{"compound": "CsNa4LiBi2", "space_group": "No. 156", "method": "LDA", "remark": "doubtful: it includes the strain energy of another functional's geometry", "alloy formation enthalpy from the P3m1 parent compounds CsNa5Bi2 and CsLi5Bi2 [meV per atom]": 28.16}